Simulation summary

BLYP run on α-arsenic telluride (space group C2/m, #12) (remark: it relaxed far from the starting structure) finished: E_f = 0.03 eV per atom [experiment: formation enthalpy -37.7 kJ/mol (monoclinic, 298.15 K)]
LC-ωPBE run on RbTbSe2 (space group R-3m), on the r2SCAN+rVV10 structure (remark: 4f levels left out) finished: computed smallest valence-to-conduction band separation at the same k-point = 8.36 eV
r²SCAN with spin-orbit coupling, by independent particles and with the shift to HSE06's gap, where absorption reaches 1 per μm run on chalcopyrite silver indium selenide, geometry optimized at the r²SCAN+rVV10 level finished: computed optical bandgap = 1.00 eV [experiment: band gap 1.24 eV (chalcopyrite)]
r²SCAN-L run on pyrite-type osmium disulfide (space group Pa-3, #205) finished: unit-cell parameter a = 5.672 Å [experiment: a = 5.63 Å (C2 (pyrite type), diffraction)]